DFT results

Within DFT (r2SCAN), the In2 Pd2 Rh1 Sn1 Y3(0 1 0) surface [Amm2] (6.6-Å-thick slab) is found to have a surface energy of 1.43 J/m2. the Au2 Ga1 Zr1(1 1 0) surface [Fm3̄m] (4.6-Å-thick slab) was studied in PET-MAD-S 1.6 (machine-learned potential), where its surface energy equals 1.07 J/m2. the C2 La2 O1(0 1 0) surface [C2/c] (8.6-Å-thick slab) was studied in HSE12s (remark: doubtful: it includes the strain energy of another functional's geometry), where its surface energy equals 0.78 J/m2. Within DFT (r2SCAN), the C2 Ta1 V1(1 0 0) surface [C2/m] (12.9-Å-thick slab) is found to have a surface energy of 1.49 J/m2. the Co3 Ir1 Nb2(101̄0) surface [P6₃/mmc] (4.1-Å-thick slab) was studied in DFT (r2SCAN), where its surface energy equals 2.71 J/m2. Within MACE-MPA-0 (machine-learned potential), the Ag2 Co1 Cu2(0 0 1) surface [I4/mmm] (9.0-Å-thick slab) is found to have a surface energy of 0.81 J/m2. the lutetium scandium oxide(112̄0) surface [P6₃/mmc] (5.3-Å-thick slab) was studied in hybrid DFT (HSE06), where its surface energy equals 1.48 J/m2. the Al4 Cu3 Ir4 Mo1(1 0 0) surface [C2] (8.1-Å-thick slab) was studied in vdW-DF3-opt1 (remark: doubtful: it includes the strain energy of another functional's geometry), where its surface energy equals 2.31 J/m2. Within DFT (PBEsol), the Nb2 S1(1 0 0) surface [C2/m] (13.6-Å-thick slab) is found to have a surface energy of 1.17 J/m2. the Co3 Ta1 Ti2(0 0 1) surface [Imma] (17.6-Å-thick slab) was studied in EAM (force field), where its surface energy equals 2.11 J/m2. Within DFT (PBEsol), the (100) surface of Co3Pt [I4/mmm] (9.0 Å film) is found to have a surface energy of 2.76 J/m2. The (110) surface of RhNiCuGa [F-43m] (10.2 Å film) was studied in MACE-MPA-0 (machine-learned potential), where its surface energy equals 1.51 J/m2. Within DFT (PBEsol), the Au7 Cu2(101̄0) surface [P6̄2m] (20.0-Å-thick slab) is found to have a surface energy of 1.26 J/m2. the Ag2 Ca3 Ge4(0 1 0) surface [C2/m] (8.7-Å-thick slab) was studied in MACE-MPA-0 (machine-learned potential), where its surface energy equals 0.76 J/m2. Within hybrid DFT (HSE06), the Ca1 Sc4 Zn5(1 1 0) surface [P4/mmm] (4.7-Å-thick slab) (remark: doubtful: it includes the strain energy of another functional's geometry) is found to have a surface energy of 1.27 J/m2. the Ag1 Cu4(0 0 1) surface [C2/m] (8.2-Å-thick slab) was studied in hybrid DFT (HSE06) (remark: doubtful: it includes the strain energy of another functional's geometry), where its surface energy equals 1.45 J/m2. Within PET-OMat-S (machine-learned potential), the (110) surface of Ta4Ru5Zn [P4/mmm] (8.9 Å film) is found to have a surface energy of 2.09 J/m2. Within r2SCAN+D3(BJ), the orthorhombic CaVO₃(1 0 0) surface [Pnma] (8.0-Å-thick slab) (remark: doubtful: it includes the strain energy of another functional's geometry) is found to have a surface energy of 1.29 J/m2. the Ba2 Li3 N4 Ta1(0 0 1) surface [C2/c] (4.8-Å-thick slab) was studied in DFT (r2SCAN), where its surface energy equals 0.84 J/m2. the Ni4 W1(1 0 1) surface [I4/m] (6.0-Å-thick slab) was studied in MEAM (force field), where its surface energy equals 2.03 J/m2. Within DFT (r2SCAN), the (10-10) surface of NiAs-type MgSe [P63/mmc] (10.0 Å film) is found to have a surface energy of 0.68 J/m2. the Au2 Ba1 P4(1 0 0) surface [Fddd] (8.2-Å-thick slab) was studied in DFT (r2SCAN) (remark: doubtful: it includes the strain energy of another functional's geometry), where its surface energy equals 0.98 J/m2. the Ru1 Ti2(0 1 0) surface [Cmcm] (13.2-Å-thick slab) was studied in PET-OMAD-S (machine-learned potential), where its surface energy equals 2.34 J/m2. the Hf1 Ru2 Si2(1 0 0) surface [I4/mmm] (8.1-Å-thick slab) was studied in r2SCAN+SOC, where its surface energy equals 2.52 J/m2. the Al2 C1 S1(1 1 0) surface [I4̄2d] (7.1-Å-thick slab) was studied in PET-OMat-S+D3(BJ) (machine-learned potential), where its surface energy equals 1.76 J/m2. Within DFT (LDA), the (110) surface of Sc3BC3 [P4/mmm] (9.3 Å film) (remark: doubtful: it includes the strain energy of another functional's geometry) is found to have a surface energy of 1.51 J/m2. The (11-20) surface of Ir2CoAl [P3m1] (8.1 Å film) was studied in hybrid DFT (HSE06) (remark: doubtful: it includes the strain energy of another functional's geometry), where its surface energy equals 2.22 J/m2. The (11-20) surface of KIrS2 [P-3m1] (3.7 Å film) was studied in PET-MAD-S 1.6 (machine-learned potential), where its surface energy equals 0.73 J/m2. Within DFT (PBEsol), the Mo5 Ta1 V4(1 1 0) surface [P4/mmm] (8.7-Å-thick slab) is found to have a surface energy of 2.90 J/m2. the Ir2 Rh1(0001) surface [P3̄m1] (13.2-Å-thick slab) was studied in HISS (remark: doubtful: it includes the strain energy of another functional's geometry), where its surface energy equals 2.78 J/m2. the Cu2 Ti1(101̄0) surface [P6₃/mmc] (8.3-Å-thick slab) was studied in PET-OMat-S (machine-learned potential), where its surface energy equals 1.67 J/m2. The (100) surface of CdZn4S3Te2 [Imm2] (8.1 Å film) was studied in hybrid DFT (HSE06), where its surface energy equals 0.27 J/m2.